Simulation summary

- Li2PbF6 (lithium hexafluoroplumbate) (P-31m): HSE06 hybrid DFT (remark: doubtful) hole effective mass (harmonic mean over directions) 2.128 m₀
- LaFe2SiP (I4mm): r2SCAN+rVV10 DOS near EF (about ±0.2 eV) 0.532 states/eV per atom
- ZnB2O4 (C2/c): PBEsol+U calculated band gap Eg 5.41 eV
- Mg2SrO3 (P-3m1): DFT-LDA calculated band gap Eg 3.23 eV
- Cd7S5Se2 (R3m): DFT (PBEsol) a-axis length 4.168 Å, lattice parameter c 71.56 Å, mass density 5.113 g/cm^3, mean nearest-neighbor separation 2.541 Å
- CaIrGaMg (R3m): PET-OMAD-S (machine-learned potential) elastic stiffness constant C44 13.45 GPa, Poisson's ratio from the Hill-averaged bulk and shear moduli 0.335, polycrystalline longitudinal elastic wave velocity vl 3.329 km/s, isotropic aggregate VS 1.659 km/s, elastic Debye temperature θD 198.1 K
- CsLiMgO2 (C2/m): GW (G₀W₀@PBEsol) calculated band gap Eg 5.33 eV
- hexagonal delafossite YCuO2, +1.2% shear strain between [11-20] and [1-100]: TM strain energy per atom 0.421 meV atom⁻¹, τ 0.710 GPa